First-principles data

According to r2SCAN+rVV10, the ligand transfer O* + SOF2 → O-SOF* + F*, which hands F to a top Mg atom (originally bonded to 5 O) on bare MgO(100) (1.41 nm² cell) (remark: other bonds change too; the saddle may be that of another motion) has a Bader charge of the reacting Mg at the TS of 1.76 e, a Bader charge of the reacting O at the TS of -1.43 e, a Bader charge of the reacting S at the TS of 2.58 e and a Bader charge of the reacting F at the TS of -0.91 e.